{"formula": "(110) facet of ZnF2", "case": "vacancy left by removing a top Zn atom (originally bonded to 5 F) and 2 F, 1.65 nm² surface cell", "xc": "RPBE//r2SCAN+rVV10", "remark": "not checked against measurements", "change in energy once the other metal atoms can change sites [eV]": -0.57}